Sc5IrCu4 [P4/mmm]
functional: r2SCAN
energy of formation: -0.44 eV/atom

Sc(NH3)3Cl3 [P-1]
functional: r²SCAN+rVV10
energy of formation: -1.00 eV/atom

TlGa3I4 [Cmmm]
functional: r²SCAN+rVV10
energy of formation: -0.37 eV/atom

Y3Sc2Cu3 [Immm]
functional: r2SCAN
energy of formation: -0.15 eV/atom